Simulation summary

G-phase Ni16Si7Ta6 by DFT-r2SCAN -> DOS at the Fermi level (SOC included) 0.60 per eV per atom, atomisation energy per atom including spin-orbit effects 5.82 eV per atom
tetragonal BiMg2Rh (#123) by DFT-r2SCAN -> DOS at the Fermi level (SOC included) 0.29 per eV per atom
SrZnIn2Sn (I4mm) by DFT-r2SCAN -> DOS at the Fermi level (SOC included) 0.21 per eV per atom
tetragonal LaPdSn3 (#107) by DFT-r2SCAN -> DOS at the Fermi level (SOC included) 0.25 per eV per atom